First-principles data

When InGa5Al3Sb3As6 [P31m] is calculated with r2SCAN, the theoretical energy band gap is 0.5 eV.